DFT results

CuNiCo4 (P-6), neutral Cu vacancy, 36 atoms per supercell / DFT-r2SCAN (remark: doubtful) / net spin magnetic moment per cell: 49.09 μ_B
VInCsCl6 (P312) / DFT-HSE06 (remark: not the ground state) / calculated largest spacing between adjacent energy levels near the Fermi level: 2.688 eV / calculated ε(lowest unoccupied) − ε(highest occupied): 2.688 eV / maximum local spin moment: 2.615 μ_B